{"formula": "L12 PdCu₃", "sg": "#221", "case": "spin-orbit: if heavy", "xc": "r2SCAN", "minimum over directions of the phonon-limited resistivity ρ at 300 K (r2SCAN, with SOC correction if any) [μΩ cm]": 2.75, "ρ_max/ρ_min over directions (r2SCAN, SOC-corrected where applicable)": 1.00, "r2SCAN Ziman electron-phonon resistivity at 77 K, SOC-corrected where applicable [μΩ cm]": 0.41, "d ln ρe-ph/dT at T = 300 K (r2SCAN, SOC-corrected where applicable) [% per K]": 0.364, "r2SCAN Drude scattering time τ of electrons at 300 K, including any SOC correction [fs]": 34.1, "plasma energy ħω_p calculated with r2SCAN, including any SOC shift [eV]": 7.21}